Calculated properties

With HSE06+D3(BJ)//r²SCAN+rVV10, we obtain for Mn_4 on clean Si(100)-p(2×2) with buckled dimers (lowest-energy geometry found, no chemical reaction with the support) (remark: the same calculation in r2SCAN+rVV10 missed its lab check; its magnetic state differs between methods; the flat form isn't level) a binding energy per atom against free atoms (positive if bound) of 2.77 eV.